Calculated properties

gaseous SiFBr2 (name: dibromofluorosilyl radical) was studied in binary-encounter-Bethe (BEB) theory on G0W0 levels//ωB97X-D3(BJ) (remark: not checked against measurements), where its Maxwellian electron-impact ionization rate coefficient at T_e = 2 eV equals 3.2e-16 m³/s, its Maxwellian electron-impact ionization rate coefficient at T_e = 3 eV equals 2.7e-15 m³/s, its Maxwellian electron-impact ionization rate coefficient at T_e = 5 eV equals 1.8e-14 m³/s and its Maxwellian electron-impact ionization rate coefficient at T_e = 10 eV equals 8.9e-14 m³/s. Within binary-encounter-Bethe (BEB) theory on G0W0 levels//ωB97X-D3(BJ), gaseous SeOBr2 (name: dibromooxoselenium) (remark: not checked against measurements) is found to have a Maxwellian electron-impact ionization rate coefficient at T_e = 2 eV of 3.4e-16 m³/s, a Maxwellian electron-impact ionization rate coefficient at T_e = 3 eV of 3e-15 m³/s, a Maxwellian electron-impact ionization rate coefficient at T_e = 5 eV of 2e-14 m³/s and a Maxwellian electron-impact ionization rate coefficient at T_e = 10 eV of 1e-13 m³/s. gaseous HfHF2 (name: difluorohydridohafnium) was studied in binary-encounter-Bethe (BEB) theory on G0W0 levels//ωB97X-D3(BJ) (remark: not checked against measurements), where its Maxwellian electron-impact ionization rate coefficient at T_e = 2 eV equals 3.3e-16 m³/s, its Maxwellian electron-impact ionization rate coefficient at T_e = 3 eV equals 2e-15 m³/s, its Maxwellian electron-impact ionization rate coefficient at T_e = 5 eV equals 1.1e-14 m³/s and its Maxwellian electron-impact ionization rate coefficient at T_e = 10 eV equals 5.1e-14 m³/s. gaseous IrCp(C2H4)(CO) (name: carbonyl(cyclopentadienyl)(ethylene)iridium) was studied in binary-encounter-Bethe (BEB) theory on G0W0 levels//ωB97X-D3(BJ) (remark: not checked against measurements), where its Maxwellian electron-impact ionization rate coefficient at T_e = 2 eV equals 1.5e-15 m³/s, its Maxwellian electron-impact ionization rate coefficient at T_e = 3 eV equals 8.9e-15 m³/s, its Maxwellian electron-impact ionization rate coefficient at T_e = 5 eV equals 4.7e-14 m³/s and its Maxwellian electron-impact ionization rate coefficient at T_e = 10 eV equals 2.1e-13 m³/s.